ordered Ge$_{0.75}$Si$_{0.25}$ (space group C2/m, no. 12) by PBE0@PBE => calculated widest band gap in the vicinity of the Fermi level 1.653 eV, calculated HOMO-LUMO gap 1.653 eV
Pb3SSeTe (space group P3m1) by GGA-PBE => calculated widest band gap in the vicinity of the Fermi level 0.321 eV, calculated HOMO-LUMO gap 0.321 eV
ordered Sc$_{0.5}$In$_{0.25}$Ga$_{0.25}$N (space group I4/mmm, no. 139), Co on the Ga site, 1 of 4 replaced by HSE => calculated widest band gap in the vicinity of the Fermi level 1.509 eV, calculated HOMO-LUMO gap 1.509 eV
ordered Mg$_{0.5}$Zn$_{0.5}$Al$_2$O$_4$ (space group F$\bar{4}$3m, no. 216) by r2SCAN+D3(BJ) => calculated widest band gap in the vicinity of the Fermi level 5.221 eV, calculated HOMO-LUMO gap 5.221 eV